Simulation summary

At the hybrid DFT (HSE06) level, Cs<sub>3</sub>NbO<sub>4</sub> (cesium niobium oxide) (Imm2) (-1.5% equibiaxial strain in (001)) shows a longest distance from Cs to its first shell of neighbours of 3.063 Å and a strain normal to the (001) plane of 1.035 %.
At the hybrid DFT (HSE06) level, Cs<sub>4</sub>IrS<sub>4</sub> (cesium iridium sulfide) (C2/m) (+1.5% [100] uniaxial strain) (remark: not the ground state) shows a longest distance from Cs to its first shell of neighbours of 4.064 Å and a mean transverse strain of -0.685 %.
According to hybrid DFT (HSE06), Cs<sub>2</sub>ZnSi (cesium zinc silicide) (Cmcm) (-1% equibiaxial strain in (001)) has a longest distance from Cs to its first shell of neighbours of 4.405 Å and a strain normal to the (001) plane of 0.919 %.
According to hybrid DFT (HSE06), Cs3Tl2GaO6 (C2/m) (+0.75% biaxial strain in the (010) plane) has a longest distance from Cs to its first shell of neighbours of 3.433 Å and a strain normal to the (010) plane of -0.738 %.
At the DFT (r2SCAN) level, UCs<sub>2</sub>O<sub>2</sub>Cl<sub>4</sub> (C2/m) (+3% equibiaxial strain in (010)) shows a longest distance from Cs to its first shell of neighbours of 3.856 Å and a strain normal to the (010) plane of -2.175 %.